First-principles data

crystal  space group  method  net spin moment [μ_B/atom]
YIr2Si2  I4/mmm  r²SCAN  0.00
TiNiAs  Pnma  r²SCAN  0.00
Rb₂Ti₂O₅  #12  r²SCAN  0.00
V₂Fe₇  #164  r²SCAN  1.47